DFT results

With vdW-DF-cx, we obtain for S-site Cl (site 3 of 5) in trigonal Zn6S5Se (space group P3m1) (substitution level 1/20) a calculated widest gap near the Fermi level of 1.788 eV and a calculated gap between filled and empty levels of 0.000 eV. Calculations on trigonal BaMg2Bi2 (space group P-3m1) (biaxially strained by +1.5% in the (0001) plane) with PBE yield a calculated widest gap near the Fermi level of 0.371 eV and a calculated gap between filled and empty levels of 0.371 eV. Experiment gives ZnIn2Se4 (I-4) a band gap of 1.82 eV (defect chalcopyrite, photoelectric). With B3LYP, we obtain for defect chalcopyrite zinc indium selenide a calculated widest gap near the Fermi level of 2.392 eV and a calculated gap between filled and empty levels of 2.392 eV. With PBE+D3, we obtain for P substituting for S (site 4 of 6) in Bi2Sb2S3Se3 (space group Pm) (8.33% P) a calculated widest gap near the Fermi level of 0.964 eV and a calculated gap between filled and empty levels of 0.000 eV.